Computed values

ωB97M-V//ωB97X-D3(BJ) predicts that the formation of AlCl2 and GeH3Cl from AlCl3 and GeH3 via gas-phase abstraction has a ΔrH(298 K) of 81.3 kJ/mol, a molar Gibbs energy change on reaction at 100 °C and a pressure of 1 bar of 77.3 kJ/mol, a molar Gibbs energy change on reaction at 200 °C and a pressure of 1 bar of 76.3 kJ/mol, a molar Gibbs energy change on reaction at 300 °C and a pressure of 1 bar of 75.4 kJ/mol and a molar Gibbs energy change on reaction at 400 °C and a pressure of 1 bar of 74.5 kJ/mol.

PW6B95-D3(BJ)//ωB97X-D3(BJ) gives the gas-phase conversion of BBrI2 to BI3 via protonolysis by HI with release of HBr a ΔrH(298 K) of 13.2 kJ/mol.

r2SCAN-D4//ωB97X-D3(BJ) gives the gas-phase oxidative addition WCp2 + HBr → WHCp2Br (remark: the same calculation in ωB97M-V missed its lab check on transition metals' reaction enthalpies; strong spin-orbit coupling is left out) a ΔrH(298 K) of -234.9 kJ/mol.

PBE0-D3(BJ)//ωB97X-D3(BJ) gives the gas-phase formation of SiCl3CH3 and GaH(CH3)2 from SiHCl3 and Ga(CH3)3 via ligand exchange (remark: not checked against measurements) a ΔrH(298 K) of -31.7 kJ/mol.

PBE0-D3(BJ)//ωB97X-D3(BJ) gives the gas-phase ligand exchange Ti(CH3)2Cp2 + AlCl3 → Ti(CH3)2CpCl + AlCpCl2 (remark: not checked against measurements) a ΔrH(298 K) of 19.0 kJ/mol.

ωB97M-V//ωB97X-D3(BJ) gives the formation of SnCl3 and SiCl4 from SnCl4 and SiCl3 via gas-phase abstraction a ΔrH(298 K) of -117.4 kJ/mol, a molar Gibbs energy change on reaction at 100 °C and a pressure of 1 bar of -116.0 kJ/mol, a molar Gibbs energy change on reaction at 200 °C and a pressure of 1 bar of -115.7 kJ/mol, a molar Gibbs energy change on reaction at 300 °C and a pressure of 1 bar of -115.5 kJ/mol and a molar Gibbs energy change on reaction at 400 °C and a pressure of 1 bar of -115.2 kJ/mol.

PBE0-D3(BJ)//ωB97X-D3(BJ) predicts that the gas-phase formation of Hf(CH3)4 and Al(CH3O)(CH3)2 from Hf(CH3O)(CH3)3 and Al(CH3)3 via ligand exchange (remark: not checked against measurements) has a ΔrH(298 K) of 52.4 kJ/mol.

ωB97M-V//ωB97X-D3(BJ) predicts that the gas-phase protolysis Ir(CH2CHCHCH2)Cp + N2H4 → Ir(CH2CHCHCH2)(NH2NH) + CpH (remark: this method missed its lab check on transition metals' reaction enthalpies) has a ΔrH(298 K) of 155.1 kJ/mol, a molar Gibbs energy change on reaction at 100 °C and a pressure of 1 bar of 147.7 kJ/mol, a molar Gibbs energy change on reaction at 200 °C and a pressure of 1 bar of 145.4 kJ/mol, a molar Gibbs energy change on reaction at 300 °C and a pressure of 1 bar of 143.0 kJ/mol and a molar Gibbs energy change on reaction at 400 °C and a pressure of 1 bar of 140.7 kJ/mol.

r2SCAN-D4//ωB97X-D3(BJ) gives the gas-phase conversion of MoClF5 to MoCl2F4 via protonolysis by HCl with release of HF (remark: the same calculation in ωB97M-V missed its lab check on transition metals' reaction enthalpies) a ΔrH(298 K) of 30.0 kJ/mol.

PBE0-D3(BJ)//ωB97X-D3(BJ) predicts that the gas-phase formation of ScH3 and AlH2Br from ScH2Br and AlH3 via ligand exchange (remark: not checked against measurements) has a ΔrH(298 K) of 70.8 kJ/mol.

CCSD(T)//ωB97X-D3(BJ) gives the gas-phase oxidative addition Ir(acac) + CH4 → IrH(acac)(CH3) (acac: acetylacetonate) (remark: the same calculation in ωB97M-V missed its lab check on transition metals' reaction enthalpies) a ΔrH(298 K) of -154.7 kJ/mol.

r2SCAN-D4//ωB97X-D3(BJ) gives the gas-phase conversion of SiH2FI to SiH2F2 via protonolysis by HF with release of HI a ΔrH(298 K) of -71.8 kJ/mol.

PW6B95-D3(BJ)//ωB97X-D3(BJ) gives the gas-phase reaction MoH2Cp2 + SiF(OH)(OSiH3)2 → MoH(OSiF(OSiH3)2)Cp2 + H2 (second reactant: a molecular model of a silanol beside a fluoride; surface modeled: silica) (remark: not checked against measurements) a ΔrH(298 K) of -25.2 kJ/mol.

CCSD(T)//ωB97X-D3(BJ) gives the gas-phase conversion of W(NH2)2Br3 to W(NH2)3Br2 via protonolysis by NH3 with release of HBr (remark: the same calculation in ωB97M-V missed its lab check on transition metals' reaction enthalpies; strong spin-orbit coupling is left out) a ΔrH(298 K) of 27.9 kJ/mol.

CCSD(T)//ωB97X-D3(BJ) predicts that the gas-phase conversion of RuOF4 to RuOBrF3 via protonolysis by HBr with release of HF (remark: the same calculation in ωB97M-V missed its lab check on transition metals' reaction enthalpies) has a ΔrH(298 K) of -67.2 kJ/mol.

PBE0-D3(BJ)//ωB97X-D3(BJ) gives the gas-phase formation of CoH(CO)3 and Si(CH2CHCH2)(CH3)3 from Co(CH2CHCH2)(CO)3 and SiH(CH3)3 via ligand exchange (remark: not checked against measurements) a ΔrH(298 K) of 58.7 kJ/mol.

PBE0-D3(BJ)//ωB97X-D3(BJ) gives the gas-phase formation of Hf(CH3)2I2 and Al(CH3)2I from Hf(CH3)I3 and Al(CH3)3 via ligand exchange (remark: not checked against measurements) a ΔrH(298 K) of 20.8 kJ/mol.

r2SCAN-D4//ωB97X-D3(BJ) predicts that the gas-phase ligand exchange SnCl2 + SiH3N(CH3)2 → Sn(N(CH3)2)Cl + SiH3Cl (remark: not checked against measurements) has a ΔrH(298 K) of 26.6 kJ/mol.

PW6B95-D3(BJ)//ωB97X-D3(BJ) gives the gas-phase protolysis SiCl(CH3)3 + CH3C(O)OH → SiCl(CH3)2(OC(CH3)(O)) + CH4 a ΔrH(298 K) of -101.2 kJ/mol.

PBE0-D3(BJ)//ωB97X-D3(BJ) gives the gas-phase formation of W(CH3)4Br and Al(CH3)2Br from W(CH3)3Br2 and Al(CH3)3 via ligand exchange (remark: not checked against measurements; strong spin-orbit coupling is left out) a ΔrH(298 K) of -7.1 kJ/mol.

r2SCAN-D4//ωB97X-D3(BJ) predicts that the gas-phase protolysis Pt(CH3)2(cod) + CH3CH(CH3)OH → Pt(CH3CH(CH3)O)(CH3)(cod) + CH4 (cod: 1,5-cyclooctadiene) (remark: the same calculation in ωB97M-V missed its lab check on transition metals' reaction enthalpies) has a ΔrH(298 K) of -40.1 kJ/mol.

PBE0-D3(BJ)//ωB97X-D3(BJ) predicts that the gas-phase reaction MoOCl4 + Si(OCH3)(OSiH3)3 → Mo(OSi(OSiH3)3)(CH3O)Cl4 (second reactant: a molecular model of a methoxy group; surface modeled: silica) (remark: not checked against measurements) has a ΔrH(298 K) of -29.9 kJ/mol.

ωB97M-V//ωB97X-D3(BJ) predicts that the gas-phase protolysis Si(OCH3)4 + CH3SH → Si(OCH3)3(SCH3) + CH3OH has a ΔrH(298 K) of 58.3 kJ/mol, a molar Gibbs energy change on reaction at 100 °C and a pressure of 1 bar of 55.1 kJ/mol, a molar Gibbs energy change on reaction at 200 °C and a pressure of 1 bar of 54.1 kJ/mol, a molar Gibbs energy change on reaction at 300 °C and a pressure of 1 bar of 53.1 kJ/mol and a molar Gibbs energy change on reaction at 400 °C and a pressure of 1 bar of 52.1 kJ/mol.

CCSD(T)//ωB97X-D3(BJ) predicts that the formation of Al(CH3CH)(C2H5)2 and CHF3 from Al(C2H5)3 and CF3 via gas-phase abstraction has a ΔrH(298 K) of -60.8 kJ/mol.

r2SCAN-D4//ωB97X-D3(BJ) predicts that the gas-phase conversion of SiBr4 to SiBr3OOH via protonolysis by H2O2 with release of HBr has a ΔrH(298 K) of -15.9 kJ/mol.

PW6B95-D3(BJ)//ωB97X-D3(BJ) gives the formation of MoI3 and CH3I from MoI4 and CH3 via gas-phase abstraction (remark: the same calculation in ωB97M-V missed its lab check on transition metals' reaction enthalpies) a ΔrH(298 K) of -7.2 kJ/mol.

PBE0-D3(BJ)//ωB97X-D3(BJ) predicts that the gas-phase protolysis AlH(CH3)2 + CH3C(O)OH → Al(CH3C(O)O)(CH3)2 + H2 has a ΔrH(298 K) of -201.6 kJ/mol.

PW6B95-D3(BJ)//ωB97X-D3(BJ) gives the formation of RhH(CH2CHCH2)(SH)(CO)2 from Rh(CH2CHCH2)(CO)2 and H2S by gas-phase oxidative addition (remark: the same calculation in ωB97M-V missed its lab check on transition metals' reaction enthalpies; a species has a lower, rearranged form; the path may end in a higher isomer of the product) a ΔrH(298 K) of 22.1 kJ/mol.

r2SCAN-D4//ωB97X-D3(BJ) gives the gas-phase conversion of MoOCl2F2 to MoOClF3 via protonolysis by HF with release of HCl (remark: the same calculation in ωB97M-V missed its lab check on transition metals' reaction enthalpies) a ΔrH(298 K) of -19.9 kJ/mol.

PW6B95-D3(BJ)//ωB97X-D3(BJ) predicts that the formation of RuH(OH)Cl2(CO)2 from RuCl2(CO)2 and H2O by gas-phase oxidative addition (remark: the same calculation in ωB97M-V missed its lab check on transition metals' reaction enthalpies) has a ΔrH(298 K) of 103.2 kJ/mol.

PBE0-D3(BJ)//ωB97X-D3(BJ) predicts that the gas-phase insertion TaH3Cp2 + SiCl2 → TaH2(SiHCl2)Cp2 (remark: the same calculation in ωB97M-V missed its lab check on transition metals' reaction enthalpies) has a ΔrH(298 K) of -237.3 kJ/mol.

PW6B95-D3(BJ)//ωB97X-D3(BJ) gives the gas-phase ligand exchange Ru(MeCp)2 + AlCl3 → Ru(MeCp)Cl + Al(MeCp)Cl2 (remark: not checked against measurements) a ΔrH(298 K) of 229.6 kJ/mol.